Computed values

Compound & Symmetry & Theory & Magnetization M [μ_B/atom] \\
\hline
Sn$_4$CdPb$_{11}$Te$_{16}$ & Cm, no. 8 & HSEsol & 0.00 \\